Randomly distributed substitutional Pt on Co sites in cobalt disilicide (space group Fm-3m, #225) (concentration 36% on the cobalt sublattice, 12.1 per 100 sites overall) was studied in r2SCAN on PBEsol geometries, where its approximate relative contribution of cobalt to the PDOS at EF equals 51 %, its approximate relative contribution of silicon to the PDOS at EF equals 32 % and its approximate relative contribution of platinum to the PDOS at EF equals 17 %. Within r²SCAN, W(Si) in zircon-type ZrSiO4 is found to have a shortest W–O bond length, q = +2 of 1.76 Å, a W off-site displacement, q = +2 of 0.00 Å, a shortest W–O bond length, q = +1 of 1.81 Å, a W off-site displacement, q = +1 of 0.00 Å, a shortest W–O bond length, q = 0 of 1.85 Å and a W off-site displacement, q = 0 of 0.03 Å.